Computed values

Within DFT-r2SCAN, a Co_In center in ordered In0.125Al0.875N (Cm) (chemically ordered alloy) is found to have a distance from the Co atom to its nearest neighbour, N (charge +2) of 1.80 Å, a displacement of the Co atom from the lattice site (charge +2) of 0.02 Å, a distance from the Co atom to its nearest neighbour, N (charge 0) of 1.94 Å, a displacement of the Co atom from the lattice site (charge 0) of 0.01 Å, a distance from the Co atom to its nearest neighbour, N (charge -1) of 2.00 Å and a displacement of the Co atom from the lattice site (charge -1) of 0.02 Å.

Within DFT-HSE06, a Co_Y center in yttrium aluminum nitride (YAl3N4) (Cm) (chemically ordered alloy) is found to have a distance from the Co atom to its nearest neighbour, N (charge -1) of 1.99 Å and a displacement of the Co atom from the lattice site (charge -1) of 0.06 Å.